Calculated properties

When Rh_Bi in rhombohedral Bi in No. 166 (1-in-32 replacement) is calculated with optB88-vdW (remark: doubtful), the density of states within about 0.4 eV of the Fermi level is 0.291 states/eV per atom.
When the intermetallic BaRh2Sn (10-10) surface in No. 194 (film thickness 3.9 Å) is calculated with HSE06, the calculated band gap is 0.00 eV.
We ran HSE06 on Li4HF3 in No. 221 and found that its calculated widest gap near the Fermi level is 8.594 eV and its calculated gap between filled and empty levels is 8.594 eV.
In the lab, undoped MgSiO3 (enstatite, Pbca) shows a band gap of 8.8 eV (300 K, normal-incidence specular reflectance). We ran HSE06 on C_Si in high-pressure clinoenstatite (MgSiO3) (C doping level: 8.33%) and found that its calculated widest gap near the Fermi level is 6.694 eV and its calculated gap between filled and empty levels is 6.694 eV.
When P substituting for N (2-fold site) in AgC2N2H4S in P-1 (1 in 12) is calculated with SCAN (remark: doubtful: it includes the strain energy of another functional's geometry), the substitution energy is 1.49 eV.
We ran PBEsol on the lithium barium calcium phosphide Li2BaCaP2 in No. 164 and found that its elastic constant C13 is 28.70 GPa, its elastic constant C33 is 72.73 GPa, its elastic constant C44 is 37.89 GPa, its Poisson's ratio (Hill average) is 0.203, its longitudinal speed of sound in a polycrystal is 5.391 km/s and its transverse speed of sound in a polycrystal is 3.289 km/s.
When the (10-11) surface of Hf3N4 in R-3m (14.6 Å film) is calculated with HSE06, the surface energy is 1.00 J/m².
We ran LDA on a free-standing 2D crystal of P2S3 in No. 31 (1-layer slab) and found that its ionization energy is 6.13 eV.
When the Pb2CdSe2Te (11-20) surface in No. 164 (film thickness 8.6 Å) is calculated with r2SCAN, the surface energy is 0.23 J/m².
We ran r2SCAN on the lithium rhodium selenide LiRhSe2 in No. 164 and found that its volume is 18.0 Å³ per atom.
When the Hf3Ti3Ge2Si (10-10) surface in No. 189 (film thickness 12.1 Å) is calculated with optB86b-vdW, the work function is 3.94 eV.
We ran HSE06 on Ge_Sn^0 in SnGe10Si in No. 156 (48 atoms/cell) and found that its calculated widest gap near the Fermi level is 0.267 eV and its calculated gap between filled and empty levels is 0.267 eV.